Computed values

Compound  Case  Method  Remark  BE(Cu 2p3/2) relative to the Fermi edge with single-line experimental calibration [eV]  E$_B$(Cu 2p3/2) − E$_B$(substrate Cu 2p3/2) [eV]
bare Cu(100)  surface Cu atom (bonded to 8 Cu, and to Al of the adsorbate; level with the adsorbate-free surface's top heavy atom; one of 3 alike) beside the adsorbed product of the step AlMe3 → AlMe2* + Me*, coverage 0.99 per nm²  PBEsol ΔSCF on r2SCAN+rVV10 geometries  its lab check passed, but had no case like this; the product may have lower forms  932.76  -0.05